DFT results

| compound | system | theory | remark | activation energy from the adsorbed state [eV] | TS energy relative to separated reactants [eV] |
|---|---|---|---|---|---|
| a-Al₂O₃ with 7.2 F/nm² | reaction Ru(tmm)(CO)3 → Ru(tmm)(CO)2* + CO (Ru(tmm)(CO)3 = tricarbonyl(trimethylenemethane)ruthenium), 1.11 nm² of surface per supercell | HSE06-D3(BJ)//r2SCAN+rVV10 | r2SCAN+rVV10 missed its lab check on barriers; one patch of a glass that a learned potential made; the slab has a lower form | 1.74 | 0.62 |